Computed values

| Compound | Symmetry | Case | Functional | Band gap in RPBE [eV] |
|---|---|---|---|---|
| MoRhP | Pnma | compare: mixture | RPBE | 0.00 |
| ordered Hf0.5Zr2.5C2 | C2/m | compare: mixture | RPBE | 0.00 |
| gamma-Li8Ag5 | - | compare: mixture | RPBE | 0.00 |
| Cu4Hg8Ga3RhS16 | I-4 | compare: elements | RPBE | 0.00 |
| ZrNbC2 | R-3m | compare: elements | RPBE | 0.00 |